| Crystal | Symmetry | Theory | Electron band mass [m_0] |
|---|---|---|---|
| Si2STe2Se | No. 8 | r2SCAN+rVV10 | 0.53 |